First-principles data

## hydrogenated amorphous silicon, with 10% H (modelled as H12Si108), reaction Si-Si + H2S → Si-SH + H-Si of one molecule with one Si-Si bond, at one 2.36 Å bond picked as typical, with the attacked Si bonded to 4 Si, and the leaving Si to 4 Si at angles of 88°, 102° and 111° to the bond, in the product
r²SCAN+rVV10 results
remark: a learned potential made the glass; other bonds change too
Si–Si distance between the attacked center and the leaving atom: 3.36 Å
Si–S_mol distance at the attacked Si: 2.73 Å
interatomic distance between the reacting molecule's S and the migrating H: 3.14 Å
leaving Si–transferred H separation: 1.53 Å

## ZB GaAs, Se-N pair (Se_As–N_As), charge 0, spin 1/2, about Cs symmetry, nucleus: Ga with 1 N at 2.06 Å and 3 As at 2.50 to 2.52 Å, 3.36 Å from the atom with the most spin, mean of 2 alike
r²SCAN on HSE06 geometries results
remark: this charge is never the stable one; the cell is far too small for this state; the isotropic part lacks core polarization; in a test radical the isotropic part was over 25% off the all-electron value
Fermi contact term for ⁶⁹Ga: 467 MHz
b(⁶⁹Ga) (axial hf term, A∥ = a + 2b): 3.19 MHz